Computed values

[transition-state theory on optB88-vdW//r2SCAN+rVV10] W(110) (clean surface), MoCl5 adsorbed on a full inhibitor layer of hexafluoroacetylacetone (enol) (bound by Hhfac → C5HO2F6* + ½ H2; 2.0 per nm²), less one molecule per cell,, A = 1.48 nm², P = 10 Pa (remark: not checked against measurements; with estimated vibrations): log10 of the equilibrium fractional coverage by the intact molecule, ignoring reactions (400 °C) = 0.0
[transition-state theory on optB88-vdW//r2SCAN+rVV10] bare TiN(100) slab, WCl5 adsorbed on a full inhibitor layer of butanethiol (bound by BuSH → C4H9S* + ½ H2; 5.6 per nm²), less one molecule per cell,, A = 1.78 nm², P = 10 Pa (remark: not checked against measurements; its electronic state is in doubt; the reference layer relaxed to a lower form; with estimated vibrations): log10 of the equilibrium fractional coverage by the intact molecule, ignoring reactions (400 °C) = -7.0
[transition-state theory on rev-vdW-DF2//r2SCAN+rVV10] hydroxylated m-ZrO2(-111) with 4.5 bridging OH/nm², tricarbonyl(trimethylenemethane)ruthenium adsorbed on a full inhibitor layer of butanal (bound by butanal + H* → C4H9O*; 3.0 per nm²), A = 1.33 nm², P = 10 Pa (remark: not checked against measurements; with estimated vibrations): log10 of the equilibrium fractional coverage by the intact molecule, ignoring reactions (250 °C) = -9.9
[transition-state theory on ωB97M-V//r2SCAN+rVV10] amorphous Ta2O5 substrate (OH coverage 4.7 nm⁻²) bearing the MoCl4* and Cl* fragments of MoCl5 in a relaxed configuration where Mo has pulled one O off the surface, H2 adsorbed, A = 1.27 nm², P = 10 Pa (remark: not checked against measurements; one patch of a glass that a learned potential made; the precursor's own reaction is doubtful; the reference surface relaxed to a lower form; the slab has a lower form): log10 of the equilibrium fractional coverage by the intact molecule, ignoring reactions (250 °C) = -7.2
[transition-state theory on optB88-vdW//r2SCAN+rVV10] amorphous SiO2 with 4.1 OH/nm², AlCl3 adsorbed on a full inhibitor layer of (dimethylamino)trimethylsilane (bound by SiMe3(NMe2) + H* → SiC3H9* + C2H7N; 2.8 per nm²), less one molecule per cell,, A = 1.45 nm², P = 10 Pa (remark: not checked against measurements; one patch of a glass that a learned potential made; the slab has a lower form; with estimated vibrations): log10 of the equilibrium fractional coverage by the intact molecule, ignoring reactions (250 °C) = -0.1
[transition-state theory on optB88-vdW//r2SCAN+rVV10] model native oxide of Mo: a-MoO3, 4.1 OH nm⁻², MoO2Cl2 adsorbed on a full inhibitor layer of (dimethylamino)trimethylsilane (bound by SiMe3(NMe2) + H* → SiC3H9* + C2H7N; 2.7 per nm²), less one molecule per cell,, A = 1.46 nm², P = 10 Pa (remark: not checked against measurements; one patch of a glass that a learned potential made; with estimated vibrations): log10 of the equilibrium fractional coverage by the intact molecule, ignoring reactions (400 °C) = -6.4
[transition-state theory on optB88-vdW//r2SCAN+rVV10] amorphous Al2O3 with 7.2 OH/nm², bis(tert-butylimido)bis(dimethylamido)molybdenum adsorbed on a full inhibitor layer of acetylacetone (enol) (bound by Hacac + OH* → C5H7O2* + H2O; 3.6 per nm²), A = 1.11 nm², P = 10 Pa (remark: not checked against measurements; crowded by its periodic images; one patch of a glass that a learned potential made; the slab has a lower form; with estimated vibrations): log10 of the equilibrium fractional coverage by the intact molecule, ignoring reactions (250 °C) = -5.4
[transition-state theory on r2SCAN+rVV10] amorphous Si3N4 surface with 4.3 NH2 nm⁻² and 4.3 NH nm⁻², Mo(CO)6 adsorbed, A = 1.16 nm², P = 10 Pa (remark: not checked against measurements; one patch of a glass that a learned potential made; the slab has a lower form): log10 of the equilibrium fractional coverage by the intact molecule, ignoring reactions (250 °C) = -8.4